We ran PBEsol at r2SCAN's lattice on the Ti$_{\mathrm{Al}}$-O$_{\mathrm{N}}$ associate in wurtzite AlN (charge -1, C1 symmetry, atom: the defect's O, with 3 Al and 1 Ti as neighbours) and found that its ω$_E$ (stiffest axis, all other atoms clamped) is 596 cm^-1.

When the Si$_{\mathrm{Al}}$-Hf$_{\mathrm{Al}}$ associate in sapphire (Al$_2$O$_3$) (charge 0, C3 symmetry, atom: the defect's Si, with 3 O as neighbours) is calculated with RPBE at r2SCAN's lattice, the ω$_E$ (stiffest axis, all other atoms clamped) is 532 cm^-1.

We ran HSE06 at r2SCAN's lattice on the F$_{\mathrm{C}}$ defect in cubic C [Fd-3m, No. 227] (charge -1, C3v symmetry, atom: the defect's F, with 1 C as neighbours) and found that its ω$_E$ (stiffest axis, all other atoms clamped) is 865 cm^-1.

When the Y$_{\mathrm{Hf}}$-C$_{\mathrm{O}}$ associate in monoclinic HfO$_2$ (charge +2, at a 3-fold site of O, C1 symmetry, atom: the defect's C, with 2 O, 2 Hf and 1 Y as neighbours) is calculated with DFT (r2SCAN), the ω$_E$ (stiffest axis, all other atoms clamped) is 881 cm^-1, the Einstein wavenumber along the intermediate principal axis (all other atoms fixed) is 752 cm^-1 and the lowest principal Einstein frequency of the atom with the rest of the lattice held fixed is 469 cm^-1.

When the N$_{\mathrm{B}}$ defect in h-BN (at the measured lattice, charge +2, D3h symmetry, atom: the defect's N, with 3 N as neighbours) is calculated with RPBE, the ω$_E$ (stiffest axis, all other atoms clamped) is 1093 cm^-1.